Calculated properties

Q: What does DLPNO-CCSD(T)/CBS//B3LYP-D4 plus ωB97M-V/SMD solvation give for the breaking of the silicon-silicon bond in SiHF2-SiH3 (a molecular model of silicon) by HF under aqueous conditions (3 further explicit waters, etchant at 1 mol/L, associative path) (remark: this method missed its lab check)?
A: The ΔG of the product complex vs. separated reactants (25 °C) is -105.2 kJ/mol.

Task: estimate the DD-PBE0 on HSE06 geometries result for a Ru_Ge center in rutile GeO2 (space group P42/mnm, No. 136) (charge +1, spin 3/2, about D2h symmetry, nucleus: Ru with 6 O at 1.91 to 1.94 Å, part of the defect and with the most spin) (remark: not checked against measurements).
Answer: ¹⁰¹Ru nuclear quadrupole coupling constant e²qQ/h 59.6 MHz

Q: What does ωB97X-D3(BJ) give for the transition state of the gas-phase silylation Co(tmeda)Cl2 + SiHCl3 → Co(SiCl3)(tmeda)Cl + HCl (quartet path; tmeda: tetramethylethylenediamine)?
A: The unsigned imaginary frequency νi is 70 cm^-1, the Hirshfeld fragment charge (first reactant) is 0.26 e and the net spin population (α − β) on the first reactant moiety is 2.89.

Q: What does PBEsol on r2SCAN+rVV10 geometries give for a shorted FeCAP made of (001)-oriented Pca21 HfO2 and Re(0001) electrodes (8 cation planes thick, hcp Re strained to fit the film, abrupt single-domain model, polarization counted from cubic fluorite) (remark: not checked against measurements; the electrode is strained by up to 5.3%)?
A: The electric field in the film perpendicular to the interfaces (positive in the polarisation direction) is 7.2 MV/cm.

Q: What does r2SCAN with HSE06 band edges give for a Cd_Al center in YAl3N4 (space group Cm, No. 8) (an ordered alloy, on the 2a site with 4 N neighbours at a mean 1.96 Å, with the pure elements as reservoirs) (remark: not converged with the cell's size; not checked against measurements)?
A: The formation energy ΔEf with the Fermi level at the center of the bandgap is 3.42 eV and the lowest-formation-energy charge state at midgap is -1 e.

Q: What does HSE06 on r2SCAN geometries give for an O atom (bonded to 1 In and 2 Ga at 1.81 to 2.10 Å) in amorphous mixed oxide of indium, gallium and zinc in the atomic proportions 3:2:1 (defect-free, quenched sample 3) (remark: such values missed their lab check; a learned potential made the glass)?
A: The ¹⁷O QCC (C_Q) is 5.68 MHz.

Task: estimate the binary-encounter-Bethe (BEB) theory on G0W0 levels//ωB97X-D3(BJ) result for gaseous BMe2(SiMe3) (name: dimethyl(trimethylsilyl)borane) (remark: not checked against measurements).
Answer: ionization rate constant Kiz for Maxwellian electrons at Te = 2 eV 5.3e-16 m³/s, ionization rate constant Kiz for Maxwellian electrons at Te = 3 eV 4.5e-15 m³/s, ionization rate constant Kiz for Maxwellian electrons at Te = 5 eV 3e-14 m³/s and ionization rate constant Kiz for Maxwellian electrons at Te = 10 eV 1.6e-13 m³/s

Task: estimate the HSE06 on r2SCAN geometries result for an O atom (bonded to 1 Ga and 2 Zn; to 1 Ga and 3 Zn without the defect; 2.58 Å from the defect) at an O vacancy (charge 0; the missing O was bonded to 4 Zn; nearest metals Zn at 1.8 Å, Zn at 1.8 Å, Zn at 1.9 Å, Zn at 3.0 Å and Ga at 3.3 Å) in amorphous Ga-Zn-O with Ga:Zn = 1:1 (remark: such values missed their lab check; a learned potential made the glass).
Answer: ¹⁷O QCC (C_Q) 4.89 MHz

Q: What does r2SCAN give for an O atom (bonded to 2 In and 2 Ga; to 1 In and 2 Ga without the defect; 2.58 Å from the defect) at an O vacancy holding one H (charge +1; as H on metal; the missing O was bonded to 1 In and 3 Ga; nearest metals Ga at 1.9 Å, Ga at 1.9 Å, Ga at 2.2 Å, In at 2.3 Å and Ga at 3.4 Å) in amorphous In-Ga oxide (In:Ga = 1:2) (remark: not checked against measurements; a learned potential made the glass; without the cell's charged background, about 0.2 eV higher per unit of positive charge; with the core hole its sign may differ)?
A: The O 1s binding energy shift in the initial-state approximation, relative to the O mean in the pristine film is 0.02 eV and the initial-state chemical shift of the O 1s XPS binding energy from the same atom's defect-free value is 0.56 eV.

Q: What does r2SCAN on HSE06 geometries give for Ca on Y's site next to Ge on Y's site in cubic Y2O3 (space group Ia-3) (charge +1, spin 1/2, on the Y site with 6 O at a mean 2.28 Å and the Y site with 6 O at a mean 2.28 Å, about C1 symmetry, nucleus: Ca with 6 O at 2.32 to 2.60 Å, part of the defect, 2.38 Å from the atom with the most spin) (remark: the isotropic part lacks core polarization)?
A: The a_iso for calcium-43 is 3.01 MHz and the anisotropic ⁴³Ca hyperfine constant b (A∥ = a + 2b) is -0.08 MHz.

Task: estimate the PBEsol ΔSCF on r2SCAN+rVV10 geometries result for a surface Al atom (bonded to 6 Ru and 3 Al, and to Ru of the adsorbate; 0.2 Å below the adsorbate-free surface's top heavy atom; one of 2 alike) beside intact adsorbed (benzene)(1,3-cyclohexadiene)ruthenium on bare (110) face of RuAl (coverage 1.00 per nm²) (remark: its lab check passed, but had no case like this; partly dissociated, with a bond stretched by over 18%; its calibration, in a metal, may not carry over; at best metastable, as a reacted form is lower).
Answer: Al 2p3/2 core-level binding energy (CLBE, Fermi-level reference, aligned to one measured peak) 71.59 eV

Q: What does PBE0-D3(BJ) on r2SCAN+rVV10 geometries give for the reaction Si-H + NH3 → Si-NH2 + H2 of one molecule with one Si-H bond in silicon-rich hydrogenated amorphous silicon nitride (SiN:H) with 13% H (modelled as Si52N56H16) (at one 1.48 Å bond picked as typical, with the attacked Si bonded to H at 1.48, N at 1.75, N at 1.76 and Si at 2.25 Å, and the leaving H to 1 Si) (remark: not checked against measurements; the glass is a bond-switching model)?
A: The pre-reaction complex (PRC) formation energy from the free gas molecule and the empty glass host is -0.46 eV.

Task: estimate the RPBE-D3(0) on r2SCAN+rVV10 geometries result for one Si atom on free-standing graphene with a four-atom hole (one C and its three neighbours) (remark: r2SCAN+rVV10 missed the one such barrier measured; bonds of the sheet break open; only between two bound sites, not for getting free; leaving the opening costs more; partly strain, at r2SCAN+rVV10's lattice constant).
Answer: through-sheet diffusion barrier measured from the landing position 1.13 eV

Task: estimate the HISS result for self-trapped holes (a peroxide at charge +2) in amorphous InGaZnO4 of low density (5.53 g/cm³) (on atoms within a few Å of an O site at the top of the valence band, originally bonded to Ga at 1.95 Å, Zn at 1.97 Å, Zn at 2.04 Å, Zn at 2.08 Å) (remark: a learned potential made the glass; not checked against measurements, and a related check on crystals missed; a single hole may be bound too weakly; one site in one model; includes a lasting rearrangement of the glass; a lower form of another sort isn't counted).
Answer: effective electron correlation energy (U) -1.95 eV

Q: What does LAK on r2SCAN geometries give for an O atom (bonded to 3 In and 1 Zn; 3.09 Å from the defect) at an O vacancy holding two H (charge +2; as one H on metal and a hydroxyl; the missing O was bonded to 3 In; nearest metals In at 1.9 Å, In at 2.2 Å, In at 2.7 Å, In at 3.1 Å and In at 3.3 Å) in amorphous In-Zn oxide (In:Zn = 5:1) (remark: such values missed their lab check; a learned potential made the glass)?
A: The ¹⁷O QCC (C_Q) is -1.43 MHz.

Q: What does r2SCAN give for Al on Si's site next to Ti on Hf's site in HfSiO4 (space group I41/amd) (charge -1, Cs symmetry, atom: the defect's Al, with 4 O as neighbours)?
A: The on-site force constant along the stiffest axis (all other atoms fixed) is 43.0 eV/Å², the intermediate principal value of the onsite force-constant tensor Φii (all other atoms clamped) is 26.2 eV/Å² and the minimum principal value of the onsite force-constant tensor Φii (all other atoms clamped) is 24.1 eV/Å².